When diindium pentatelluride in Cmc21 is calculated with PBE+D3(BJ), the E_f is -0.18 eV/atom. As measured, In2Te5 (phase not stated) has a formation enthalpy of -175.3 kJ/mol (298.15 K).

When Ge2Sc2Te5 in P-3m1 is calculated with rVV10, the crystal density is 5.414 g/cm^3, the mean distance to the closest neighbouring atom is 2.957 angstrom, the unit-cell edge length a is 4.235 angstrom, the c-axis length is 17.25 angstrom and the mean nearest-neighbour (NN) distance of scandium for a coordination number of 3 is 2.869 angstrom.

We ran DFT (PBEsol) on a neutral Sn monovacancy in Zn2SnGeO6 in R3 (supercell of 40 atoms) and found that its total magnetization of the cell is 4.002 Bohr magnetons and its maximum site-projected spin moment is 0.327 Bohr magnetons.

When a neutral S monovacancy (next to 4 Al) in CuInAl4S8 in R3m (28-atom supercell, referenced to the pure elements) is calculated with PET-OMat-S (machine-learned potential), the ΔEf is 3.75 eV.

When Sr2HfSnO6 in I4/m is calculated with DFT (PBEsol) (remark: without LO-TO splitting), the top zone-centre optical mode is 794 cm^-1.

We ran DFT (PBEsol) on Si3CGe2 in P3m1 and found that its electronic density of states near the Fermi level (within about 0.2 eV) is 0.141 states/eV per atom.

When a neutral Te self-interstitial in manganese telluride in P-3m1 (36-atom supercell, Mn-rich conditions) is calculated with DFT-LDA (remark: doubtful: it includes the strain energy of another functional's geometry), the ΔEf is 3.69 eV.

When InGaAl2P4 in R3m is calculated with PBE+D3(BJ), the modulus of rigidity (Hill average) is 43.66 GPa, the Hill-averaged Young's modulus is 110.9 GPa, the single-crystal elastic constant C11 is 147.1 GPa, the single-crystal elastic constant C12 is 50.82 GPa, the single-crystal elastic constant C13 is 42.00 GPa and the single-crystal elastic constant C33 is 160.6 GPa.